fcc CrH2, Hf on the Cr site (HfCr), on 1 of 8 sublattice sites / revTPSS (remark: not the ground state) / mean density of states in a window of roughly ±0.4 eV centred on EF: 0.510 states/eV per atom / near-EF spin polarization: 17.32 % / highest spin magnetic moment among all atomic sites: 2.821 μ_B
tetragonal Ta4BC (I422) / LDA / mean density of states in a window of roughly ±0.4 eV centred on EF: 0.439 states/eV per atom
PbCdTe2, neutral Pb-site vacancy (VPb) in a sheet, supercell size: 36 atoms / PBE / thickness between the outermost atoms: 5.675 angstrom / average outward breathing displacement of the defect's nearest neighbours: -0.226 angstrom / maximum change in position of a host atom: 0.483 angstrom
trigonal Ta3NbSi4C8 (P3m1) / r2SCAN / heat of formation: -0.11 eV atom⁻¹